{"formula": "CdPbAsP(010)", "sg": "Cc", "case": "4.3 Å film", "xc": "PBEsol", "conduction band minimum below the vacuum level [eV]": 4.37}
{"formula": "ordered K2.5Li0.5Sb(11-20)", "sg": "R-3m", "case": "11.9 Å film", "xc": "HSE06", "conduction band minimum below the vacuum level [eV]": 2.24}
{"formula": "TlO3Cl(11-20)", "sg": "R3m", "case": "6.0 Å film", "xc": "PBEsol", "conduction band minimum below the vacuum level [eV]": 2.31}
{"formula": "Cu2SnBr6", "sg": "R-3", "case": "two-dimensional crystal, 4 layers", "xc": "r²SCAN+D3(BJ)", "conduction band minimum below the vacuum level [eV]": 5.50}
{"formula": "CdGa4Bi4S(010)", "sg": "R3m", "case": "8.9 Å film", "xc": "BEEF-vdW", "conduction band minimum below the vacuum level [eV]": 4.04}
{"formula": "beta-SrCN2", "sg": "R-3m", "case": "(10-10) surface, 3.4 Å film", "xc": "HSE06", "conduction band minimum below the vacuum level [eV]": 2.32}
{"formula": "SrCuSF(100)", "sg": "P4/nmm", "case": "5.8 Å film", "xc": "HISS", "conduction band minimum below the vacuum level [eV]": 2.05}
{"formula": "MgMn2O8", "case": "two-dimensional crystal", "xc": "HISS", "conduction band minimum below the vacuum level [eV]": 6.48}
{"formula": "KSbF6(001)", "sg": "Fm-3m", "case": "13.6 Å film", "xc": "HSE06@PBE", "conduction band minimum below the vacuum level [eV]": 3.73}
{"formula": "InAl3P2As2(11-20)", "sg": "R3m", "case": "10.0 Å film", "xc": "HSE06", "conduction band minimum below the vacuum level [eV]": 4.28}
{"formula": "Al3BNP3(010)", "sg": "Cm", "case": "5.2 Å film", "xc": "HSE12", "conduction band minimum below the vacuum level [eV]": 4.71}
{"formula": "KIrF6(11-20)", "sg": "R-3m", "case": "3.8 Å film", "xc": "HSE06", "conduction band minimum below the vacuum level [eV]": 6.30}
{"formula": "Ti2TeSe6", "sg": "C2/m", "case": "two-dimensional crystal, 3 layers", "xc": "LDA", "conduction band minimum below the vacuum level [eV]": 5.50}
{"formula": "CaOBr", "sg": "C2/m", "case": "two-dimensional crystal, 2 layers", "xc": "r2SCAN", "conduction band minimum below the vacuum level [eV]": 4.16}
{"formula": "Mg2Cd3STe4(100)", "sg": "Imm2", "case": "4.5 Å film", "xc": "HSEsol", "conduction band minimum below the vacuum level [eV]": 3.12}
{"formula": "CdGa2SnO6(001)", "sg": "C2/c", "case": "11.1 Å film", "xc": "HSE06", "conduction band minimum below the vacuum level [eV]": 4.78}
{"formula": "HfZrS2Se2", "sg": "C2/m", "case": "two-dimensional crystal, 3 layers", "xc": "r²SCAN+rVV10", "conduction band minimum below the vacuum level [eV]": 5.23}
{"formula": "Hg2SeTe", "sg": "I-42d", "case": "(110) surface, 4.5 Å film", "xc": "r2SCAN", "conduction band minimum below the vacuum level [eV]": 3.92}
{"formula": "HgZn3S4", "sg": "P3m1", "case": "(11-20) surface, 3.9 Å film", "xc": "HSE06", "conduction band minimum below the vacuum level [eV]": 3.28}
{"formula": "HgS(100)", "sg": "Pmmn", "case": "8.4 Å film", "xc": "PBEsol", "conduction band minimum below the vacuum level [eV]": 4.86}
{"formula": "Rb2PdH4(100)", "sg": "P42/mnm", "case": "8.7 Å film", "xc": "HISS", "conduction band minimum below the vacuum level [eV]": 1.12}
{"formula": "CaCu2S2(11-20)", "sg": "P-3m1", "case": "15.4 Å film", "xc": "LDA", "conduction band minimum below the vacuum level [eV]": 3.29}
{"formula": "MgCdS2", "sg": "R3m", "case": "(11-20) surface, 8.1 Å film", "xc": "HSE06", "conduction band minimum below the vacuum level [eV]": 3.49}
{"formula": "BiSb3S3Te3", "sg": "Pm", "case": "two-dimensional crystal, 1 layer", "xc": "rVV10", "remark": "doubtful", "conduction band minimum below the vacuum level [eV]": 4.77}
{"formula": "MgY2GeO6(11-20)", "sg": "R-3", "case": "5.4 Å film", "xc": "HSE06", "conduction band minimum below the vacuum level [eV]": 2.41}
{"formula": "HfTiSnS6", "sg": "R3", "case": "two-dimensional crystal, 2 layers", "xc": "N12-SX", "remark": "doubtful: the cells may differ in a second way, such as a distortion that only some of them made, so their differences needn't come from the stated change", "conduction band minimum below the vacuum level [eV]": 5.72}
{"formula": "La4N2O3", "sg": "C2/m", "case": "(010) surface, 3.7 Å film", "xc": "HSE12", "conduction band minimum below the vacuum level [eV]": 1.16}
{"formula": "Ga4AlP4As(100)", "sg": "I-4m2", "case": "3.9 Å film", "xc": "r2SCAN", "conduction band minimum below the vacuum level [eV]": 3.35}
{"formula": "N2S3Cl2", "sg": "P21", "case": "two-dimensional crystal, 2 layers", "xc": "r²SCAN+D4", "remark": "doubtful", "conduction band minimum below the vacuum level [eV]": 4.59}
{"formula": "PbSn4S5(100)", "sg": "I4", "case": "18.3 Å film", "xc": "PBEsol", "conduction band minimum below the vacuum level [eV]": 3.55}
{"formula": "Pb3CdS2Se2(11-20)", "sg": "R-3m", "case": "4.2 Å film", "xc": "PBEsol", "conduction band minimum below the vacuum level [eV]": 3.23}
{"formula": "Cs2IrClBr5(100)", "sg": "I4mm", "case": "3.7 Å film", "xc": "HSE06", "conduction band minimum below the vacuum level [eV]": 5.45}